ordered Ba0.5Sr0.5Sn0.5Ge0.5 (C2, #5); PBEsol; volume 33.0 Å³/atom
Ga2Ba3Ge2 (Immm, #71); PBEsol; volume 30.0 Å³/atom
AgIn (Pmma, #51); r2SCAN; volume 20.4 Å³/atom
CoZr2Si2 (C2/m, #12); PET-OMat-S (machine-learned potential); volume 16.1 Å³/atom
AlCu2Co3Ni6 (Immm, #71); MACE-MPA-0 (machine-learned potential); volume 11.3 Å³/atom
ZrCuAgSi2 (F222); r2SCAN; volume 15.6 Å³/atom
SnMgSi2O6 (C2/c, #15); SevenNet-l3i5 (machine-learned potential); volume 13.8 Å³/atom
Zn2PBr (I-42d, #122); PBE0-1/3; volume 23.8 Å³/atom
InCsBr3 (R-3, #148); r2SCAN; volume 38.2 Å³/atom
GeTiTe3 (R-3, #148); r²SCAN+D3(BJ) (remark: doubtful); volume 28.3 Å³/atom
Hg4SiGe3S4 (Cm); PET-OMAD-S (machine-learned potential); volume 21.9 Å³/atom
Ru3RhAl8 (Immm); SevenNet-l3i5 (machine-learned potential); volume 14.1 Å³/atom
Ni5Mo (P-62m, #189); r2SCAN; volume 11.2 Å³/atom
ordered Mg0.5Zn0.5S (Cm, #8); SevenNet-0 (machine-learned potential); volume 21.7 Å³/atom
CdSnS2 (P-3m1, #164); PET-OMat-S (machine-learned potential); volume 23.2 Å³/atom
ordered CaNbSn0.75Ge0.25 (Amm2, #38); PBEsol; volume 23.3 Å³/atom